First-principles data

Task: estimate the PBE+D3(BJ) result for Sb2Ga2Se4TeS in Pm.
Answer: average distance d_avg from Te to the 3 nearest atoms 2.864 Å and average distance d_avg from S to the 3 nearest atoms 2.500 Å

Q: What does PBE+D3(BJ) give for WMo3Te7S in Pm?
A: The average distance d_avg from Te to the 3 nearest atoms is 2.737 Å and the average distance d_avg from S to the 3 nearest atoms is 2.521 Å.